HfO2 (Pca21), Mg on Hf's site next to Sc on Hf's site by r2SCAN (remark: the host may rearrange around Mg_Hf–Sc_Hf(+1); the host may rearrange around Mg_Hf(+1)) => binding energy (Mg_{Hf}^{1+} + Sc_{Hf}^{0} → (Mg_{Hf}–Sc_{Hf})^{1+}, energy released on pairing) 0.66 eV